otherwise H-covered Si(001) with a (2×1) reconstruction, reaction SiCl4(g) → SiCl3* + Cl* (dissociative adsorption; SiCl3 goes to the Ge atom and Cl to the Si atom) at the two atoms of one dimer (bare Si and bare Ge), 2.36 nm² cell; r2SCAN+rVV10; Si-Ge bond length of the newly formed bond in the product 2.38 angstrom; Cl-Si bond length of the newly formed bond in the product 2.08 angstrom